DFT-r2SCAN gives an O atom (bonded to 1 In, 2 Ga and 1 Zn; 3.82 Å from the defect) at interstitial H (charge -1; as H on metal; nearest metals Zn at 1.7 Å, Ga at 1.9 Å, In at 3.0 Å, In at 3.3 Å and Zn at 3.4 Å) in amorphous form of InGaZnO4 (remark: such values missed their lab check; a learned potential made the glass; usually not the lowest form at this charge) a ¹⁷O C_Q of -2.36 MHz and a quadrupole asymmetry parameter η of 0.37.
HISS gives the zinc-oxygen pair (Zn(Ga)–O(P)) in zinc-blende gallium phosphide (total spin moment of 0 μB in the 0 charge state and 1 μB in the -1 charge state) (remark: one charge is never the lowest (negative U); such values missed their lab check) an E_opt (vertical), electron photoionization to the conduction band from charge -1 of 1.09 eV and a classical (Franck-Condon) emission energy for radiative hole capture at charge -1 of 1.45 eV.